When cleavage along a (111) plane doped with Pd at Al sites in Al (Fm-3m, #225) (palladium sheet concentration 3.63/nm², equivalent to 1 in every 4 primitive planar cells, neutral supercell, split at an interlayer distance of 2.30 Å) is calculated with r²SCAN+rVV10 on r²SCAN geometries (remark: the same calculation in r2SCAN missed its lab check), the change in the relaxed work of separation per Pd atom (its segregation energy from the crystal to the new surface, negative if it embrittles) is -0.05 eV and the relative change in the relaxed work of separation (from the pure crystal's) is -1.3 %.